First-principles data

RPBE run on LuAlSi in Cmcm (remark: not checked against measurements) finished: areal ballistic conductance for transport normal to the (111) plane = 0.452 ×10¹⁵ S/m², average Sharvin conductance per unit area over all plane orientations = 0.400 ×10¹⁵ S/m²
PBEsol run on Cu2Lu in Imma (remark: not checked against measurements) finished: areal ballistic conductance for transport normal to the (111) plane = 0.696 ×10¹⁵ S/m², average Sharvin conductance per unit area over all plane orientations = 0.626 ×10¹⁵ S/m²
PBEsol run on CoYSi2 in Cmcm (remark: not checked against measurements) finished: areal ballistic conductance for transport normal to the (111) plane = 0.705 ×10¹⁵ S/m², average Sharvin conductance per unit area over all plane orientations = 0.605 ×10¹⁵ S/m²
RPBE run on CoReB in Pnma (remark: not checked against measurements; the lattice has imaginary phonons at 295 K in one or more functionals) finished: areal ballistic conductance for transport normal to the (001) plane = 0.454 ×10¹⁵ S/m², areal ballistic conductance for transport normal to the (100) plane = 0.379 ×10¹⁵ S/m², areal ballistic conductance for transport normal to the (010) plane = 0.720 ×10¹⁵ S/m², areal ballistic conductance for transport normal to the (110) plane = 0.648 ×10¹⁵ S/m², areal ballistic conductance for transport normal to the (101) plane = 0.415 ×10¹⁵ S/m², areal ballistic conductance for transport normal to the (011) plane = 0.670 ×10¹⁵ S/m²
LAK run on MoCo2B4 in Immm (remark: not checked against measurements) finished: areal ballistic conductance for transport normal to the (001) plane = 0.390 ×10¹⁵ S/m², areal ballistic conductance for transport normal to the (100) plane = 0.505 ×10¹⁵ S/m², areal ballistic conductance for transport normal to the (010) plane = 0.602 ×10¹⁵ S/m², areal ballistic conductance for transport normal to the (110) plane = 0.578 ×10¹⁵ S/m², areal ballistic conductance for transport normal to the (101) plane = 0.502 ×10¹⁵ S/m², areal ballistic conductance for transport normal to the (011) plane = 0.591 ×10¹⁵ S/m²
PBEsol run on La3Rh4Ge4 in Immm, r2SCAN structure, axes a < b < c finished: areal ballistic conductance for transport normal to the (111) plane = 0.373 ×10¹⁵ S/m²
r2SCAN run on GaPtSc in Pnma (remark: not checked against measurements) finished: areal ballistic conductance for transport normal to the (111) plane = 0.580 ×10¹⁵ S/m², average Sharvin conductance per unit area over all plane orientations = 0.554 ×10¹⁵ S/m²
HSE06 run on Ti2Ni-type PdMg2, r2SCAN structure finished: areal ballistic conductance for transport normal to the (001) plane = 0.443 ×10¹⁵ S/m², areal ballistic conductance for transport normal to the (110) plane = 0.448 ×10¹⁵ S/m², areal ballistic conductance for transport normal to the (111) plane = 0.443 ×10¹⁵ S/m²